Simulation summary

PBEsol gives dual cation-doped m-Hf0.5Zr0.5O2 (P21/c) with Y on 3.12% and Gd on 3.12% of cation sites and charge-compensating vacancies on 1.56% of O sites (zero external stress, random alloy modelled by one Hf15Zr15YGdO63 SQS) a mean static permittivity (at fixed strain) of 19.1, a lowest principal static permittivity (at fixed strain) of 16.2, a middle principal static permittivity (at fixed strain) of 19.7 and a highest principal static permittivity (at fixed strain) of 21.4.
LDA gives rutile-type TiO2 with 2 substitutional Al on the Ti sublattice and 1 vacancy on the O sublattice per 16-formula-unit cell (lowest-energy ordering sampled, (100) thin film, biaxial misfit strain of +1%, P1 structure, undistorted rutile axes, clamped single domain at 0 K) (remark: the same calculation in r2SCAN+rVV10 missed its lab check; the rutile cell can't hold a distortion that may lower it; the cell is polar, so this may be a frozen ferroelectric's response; undoped rutile TiO2 comes out much too soft) a mean static permittivity of 341, a static permittivity normal to the film of 87.7, a static permittivity along a of 88.2, a static permittivity along b of 101 and a static permittivity along c of 830.
r2SCAN gives Si-doped m-HfO2 (space group P21/c), 6.25 cat.% Si, with uncompensated O vacancies at 3.12% of O sites (zero external stress, random alloy modelled by one Hf30Si2O62 SQS) (remark: not checked against measurements) a mean static permittivity (at fixed strain) of 17.4, a mean optical permittivity of 4.64, a lowest principal static permittivity (at fixed strain) of 15.2, a middle principal static permittivity (at fixed strain) of 17.5 and a highest principal static permittivity (at fixed strain) of 19.6.
PBEsol predicts that Sc/Nb co-substituted Pca2₁ HfO2 (Sc on 12.5% of cation sites, Nb on 12.5% of cation sites) (zero external stress, random alloy modelled by one Hf24Sc4Nb4O64 SQS) has a mean static permittivity (at fixed strain) of 24.7, a static permittivity along the long axis a (at fixed strain) of 22.1, a static permittivity along b (at fixed strain) of 27.1 and a static permittivity along the polar axis c (at fixed strain) of 24.8.
r2SCAN+rVV10 predicts that polar orthorhombic (Pca21) ZrO2 with Ge on 3.12% of the cation sites and Ti on 3.12% of the cation sites (stress-free, one quasi-random Zr30GeTiO64 cell) has a mean static permittivity (at fixed strain) of 27.5, a static permittivity along the long axis a (at fixed strain) of 21.7, a static permittivity along b (at fixed strain) of 29.9 and a static permittivity along the polar axis c (at fixed strain) of 30.8.
LDA predicts that t-Hf0.5Zr0.5O2:Ca (P42/nmc) with 3.12% Ca on the cation sublattice and 1.56% charge-compensating V_O on the O sublattice (polar-phase (111) in-plane lattice, ε_∥ = 0%, this phase in its lowest-energy epitaxial orientation, single quasirandom Zr16Hf15CaO63 supercell) (remark: the same calculation in r2SCAN+rVV10 missed its lab check; functionals disagree widely) has a mean static permittivity (at fixed strain) of 44.1, a static permittivity normal to the film (at fixed strain, with its fourfold axis at about 55° to the film's normal) of 46.5, a lowest principal static permittivity (at fixed strain) of 20.7, a middle principal static permittivity (at fixed strain) of 50.5 and a highest principal static permittivity (at fixed strain) of 61.0.
r2SCAN predicts that tetragonal P42/nmc HfO2 (epitaxially strained to the (001) plane of the polar phase at +1% biaxial strain, in its own lowest-energy orientation) (remark: the same calculation in r2SCAN+rVV10 missed its lab check; linear only in small fields; functionals disagree widely) has a mean static permittivity (at fixed strain) of 363.5, a static permittivity normal to the film (at fixed strain, with its fourfold axis in the film's plane) of 488.8, a lowest principal static permittivity (at fixed strain) of 16.3, a middle principal static permittivity (at fixed strain) of 486.7 and a highest principal static permittivity (at fixed strain) of 587.3.
r2SCAN gives monoclinic (P21/c) Hf0.5Zr0.5O2 with Mg on 3.12% of the cation sites and compensating vacancies on 1.56% of the O sites (clamped to the polar phase's (111) plane at +1% biaxial strain, in its own lowest orientation, one quasi-random Zr16Hf15MgO63 cell) (remark: not checked against measurements) a mean static permittivity (at fixed strain) of 19.8, a static permittivity normal to the film (at fixed strain, with its long axis at about 55° to the film's normal, its twofold axis at about 55° to the film's normal and the normal within its obtuse angle) of 21.4, a mean optical permittivity of 4.80, a lowest principal static permittivity (at fixed strain) of 17.1, a middle principal static permittivity (at fixed strain) of 20.5 and a highest principal static permittivity (at fixed strain) of 21.7.
PBEsol gives t-Hf0.5Zr0.5O2:Gd (P42/nmc) with 6.25% Gd on the cation sublattice and 1.56% charge-compensating V_O on the O sublattice (polar-phase (111) in-plane lattice, ε_∥ = -2%, this phase in its lowest-energy epitaxial orientation, single quasirandom Hf15Zr15Gd2O63 supercell) (remark: the same calculation in r2SCAN+rVV10 missed its lab check; the tetragonal cell is distorted, and is tetragonal only on average) a mean static permittivity (at fixed strain) of 29.4, a static permittivity normal to the film (at fixed strain, with its fourfold axis at about 55° to the film's normal) of 31.6, a lowest principal static permittivity (at fixed strain) of 21.2, a middle principal static permittivity (at fixed strain) of 33.2 and a highest principal static permittivity (at fixed strain) of 33.9.
LDA predicts that dual cation-doped m-ZrO2 (P21/c) with La on 6.25% and Al on 6.25% of cation sites and charge-compensating vacancies on 3.12% of O sites (zero external stress, random alloy modelled by one Zr28La2Al2O62 SQS) has a mean static permittivity (at fixed strain) of 19.9, a lowest principal static permittivity (at fixed strain) of 17.2, a middle principal static permittivity (at fixed strain) of 20.4 and a highest principal static permittivity (at fixed strain) of 22.2.
PBEsol gives monoclinic (P21/c) HfO2 with Mg on 6.25% of the cation sites and compensating vacancies on 3.12% of the O sites (clamped to the polar phase's (001) plane at 0% biaxial strain, in its own lowest orientation, one quasi-random Hf30Mg2O62 cell) (remark: not checked against measurements) a mean static permittivity (at fixed strain) of 17.4, a static permittivity normal to the film (at fixed strain, with its long axis along the film's normal and its twofold axis in the film's plane) of 15.1, a mean optical permittivity of 4.82, a lowest principal static permittivity (at fixed strain) of 14.9, a middle principal static permittivity (at fixed strain) of 18.5 and a highest principal static permittivity (at fixed strain) of 18.7.
LDA predicts that tetragonal (P42/nmc) Hf0.5Zr0.5O2 with Sc on 6.25% of the cation sites, compensating vacancies on 1.56% of the O sites and uncompensated vacancies on 3.12% of the O sites (stress-free, one quasi-random Hf15Zr15Sc2O61 cell) (remark: the same calculation in r2SCAN+rVV10 missed its lab check) has a mean static permittivity (at fixed strain) of 43.6, a lowest principal static permittivity (at fixed strain) of 21.0, a middle principal static permittivity (at fixed strain) of 48.4 and a highest principal static permittivity (at fixed strain) of 61.3.